| Formula | Symmetry | Theory | Volumetric mass density [g/cm³] | Average nearest-neighbor distance [Å] | Length of lattice vector a [Å] | Length of lattice vector c [Å] | Average distance from the Ce site to its 6 nearest neighbors [Å] |
|---|---|---|---|---|---|---|---|
| trigonal CeAg₃Sb₂ | P3̄m1 | PBEsol | 8.862 | 2.854 | 4.602 | 7.224 | 3.156 |